DFT results

formula; space group; functional; transverse speed of sound in a polycrystal [km/s]; elastic Debye temperature [K]
Mg2CdZnO4; Cmmm; DFT-PBEsol; 3.711; 562.7
ordered In0.375Ga0.125Al0.5As; Pm, monoclinic; MACE-MPA-0 (machine-learned potential); 2.404; 271.8
Sc4SbTe2S2; C2/m, monoclinic; PET-OMat-S (machine-learned potential); 2.651; 301.9
HfZrSi2Se8; I-4; PET-OMat-S (machine-learned potential); 2.105; 249.6
FrAgSnCl2F4; C2; HISS; 1.178; 132.4
ordered Sc3AsSe0.5S1.5; C2, monoclinic; PET-OMAD-S (machine-learned potential); 3.473; 435.4
In6AlGaPtO8; F-43m, cubic; DFT-PBEsol; 2.761; 376.4
TaNbCoSi2; Imm2, orthorhombic; DFT-r2SCAN; 3.925; 538.9